## NaErCl4 (space group P2/c)
mBEEF results
net magnetic moment μ: 0.5 μ_B/atom

## Pt2Co3Ni2Al7 (space group P2/m)
r²SCAN+SOC results
net magnetic moment μ: 0.3 μ_B/atom

## orthorhombic YCrO$_3$
r2SCAN meta-GGA results
remark: not the ground state
net magnetic moment μ: 0.6 μ_B/atom

## (1 1 0) TiVO$_4$ surface (space group Pmma, no. 51), 4.0 Å film
HSE06 hybrid DFT results
net magnetic moment μ: 0.2 μ_B/atom

## (1 1 0) Fe$_5$Co$_3$PdNi surface (space group P4mm, no. 99), 7.6 Å film
vdW-DF results
net magnetic moment μ: 2.0 μ_B/atom

## (1 0 0) NiFe surface (space group P4/nmm, no. 129), 7.3 Å film
vdW-DF-cx results
net magnetic moment μ: 1.7 μ_B/atom

## (1 0 1) Co$_2$Cu$_2$Al surface (space group I4/mmm, no. 139), 8.2 Å film
DFT-LDA results
net magnetic moment μ: 0.4 μ_B/atom

## CdCl2-type CoCl2 (space group R-3m), sheet, 3 layers
mTASK results
net magnetic moment μ: 1.0 μ_B/atom

## NpAsS (space group P4/nmm, no. 129)
GGA-PBEsol results
net magnetic moment μ: 1.2 μ_B/atom

## Co10Ni3Pt3 (space group Imm2)
DFT-LDA results
net magnetic moment μ: 1.2 μ_B/atom

## RbCrSe2 (space group R-3m), (11-20) surface, 5.7 Å film
optB88-vdW results
net magnetic moment μ: 0.8 μ_B/atom

## FeIrCo$_4$ (space group Pmmm, no. 47)
HSE06 hybrid DFT results
remark: not the ground state
net magnetic moment μ: 2.0 μ_B/atom

## KPrO$_2$ (space group R-3m, no. 166)
HISS results
net magnetic moment μ: 0.5 μ_B/atom

## Ca2VO4 (space group Pbam), (010) surface, 4.6 Å film
LDA+U results
net magnetic moment μ: 0.1 μ_B/atom

## (0 0 1) CrB$_4$ surface (space group Pnnm, no. 58), 8.5 Å film
DFT-LDA results
net magnetic moment μ: 0.1 μ_B/atom

## Zr$_2$FeZn (space group Cmmm, no. 65)
GGA-PBEsol results
net magnetic moment μ: 0.1 μ_B/atom

## Sc$_4$V$_3$FeO$_{12}$ (space group P-1, no. 2)
GGA-PBEsol results
net magnetic moment μ: 0.2 μ_B/atom

## (1 0 0) CoPt$_3$Ni$_2$ surface (space group C2/m, no. 12), 19.4 Å film
DFT-LDA results
net magnetic moment μ: 0.7 μ_B/atom

## (1 1 0) Fe$_4$PtNi surface (space group Pmmm, no. 47), 8.3 Å film
DFT-LDA results
net magnetic moment μ: 2.0 μ_B/atom

## (0 1 0) Fe$_3$CoNi$_6$ surface (space group P2$_1$/m, no. 11), 4.0 Å film
GGA-PBEsol results
net magnetic moment μ: 1.4 μ_B/atom

## Cs2NaTiF6 (space group Fm-3m)
HSE06 hybrid DFT results
net magnetic moment μ: 0.1 μ_B/atom

## MnZn$_2$N$_3$ (space group Cmc2$_1$, no. 36)
GGA-PBEsol results
remark: not the ground state
net magnetic moment μ: 0.3 μ_B/atom

## Co$_5$NiAl$_6$ (space group Immm, no. 71)
HISS results
net magnetic moment μ: 0.5 μ_B/atom

## Co4Ni3 (space group Immm), (110) surface, 4.0 Å film
PBEsol+SOC results
net magnetic moment μ: 1.3 μ_B/atom